| Compound | System | Method | Au–P separation [Å] |
|---|---|---|---|
| gaseous Au(PMe3)⁻ | singlet, in loosely held pieces, anion of: (trimethylphosphine)gold | ωB97X-D3(BJ) | 4.494 |